First-principles data

LiBaN (space group Pnma); DFT (r2SCAN); mass per unit volume: 4.72 g/cm3; decomposition energy ΔEd (compound minus competing phases): 34 meV/atom; E_coh per atom: 3.32 eV/atom